Simulation summary

BeHg3TeS3 [R3m], -0.8% uniaxial strain along [1-100] | hybrid DFT (HSE06) | volume per atom 24.6 A^3/atom